DFT results

- BaAg2Ga3 [P6/mmm]: GGA-PBEsol compression modulus 66 GPa
- CaTlTeI [R3m], atomically thin sheet, layer count 2: HISS (remark: doubtful) ionization potential 6.60 eV
- 1T-ZrTe2 [P-3m1], Ta substituting for Zr, 1 in 9: r²SCAN+D3(BJ) substitutional energy 2.24 eV
- Zr2WCr2Mo [C2/m]: r²SCAN average bond length from Mo to its 6 closest atoms 2.615 angstrom, average bond length from Cr to its 6 closest atoms 2.595 angstrom
- YNi2Zn [Pmma]: DFT-LDA density of states within about 0.2 eV of the Fermi energy 0.707 states/eV per atom
- HfZr3Se8 [P1]: WC hole effective mass mh* harmonically averaged over directions 0.273 m₀, formation energy referenced to the Pca21 phases of ZrSe2 and HfSe2 0.256 meV per atom
- Zr5Se4 [I4/m]: GGA-PBEsol atomic volume 21.4 A^3/atom
- SrRu2O6 [P-31m]: PBEsol+DMFT maximum long-time d-shell magnetic moment in the paramagnetic phase 0.789 μB, highest instantaneous on-site magnetic moment of the d electrons 1.855 μB
- In3GaAl4N8 [P3m1], neutral N vacancy defect (Vac_N) (site 4 of 8), 48-atom cell, μi = μi(pure element): GGA-PBEsol energy of formation 0.86 eV
- InAlBP3(110) [Pmn2_1], 10.5 Å thick layer: vdW-DF3-opt2 ionization potential 5.07 eV
- Ga2AlBAs4 [P-42m], neutral B antisite on the As site (B_As), 64-site supercell: r²SCAN average outward displacement of the defect's nearest neighbors -0.287 angstrom, max. displacement of host atoms 0.338 angstrom
- TiPd7Cu4(10-10) [P-3m1], 3.7 Å thick layer: r²SCAN γ_surf 1.80 J m⁻²